{"compound": "bare (111)-oriented aluminum surface", "system": "ordered monolayer of the thiol C6H5F9S (R-SH → RS* + ½ H2, R = 1H,1H,2H,2H-perfluorohexyl), 2.42 molecules/nm², 1 per cell", "method": "BEEF-vdW on rev-vdW-DF2 geometries", "remark": "not checked against measurements", "work function of the uncoated surface [eV]": 4.27}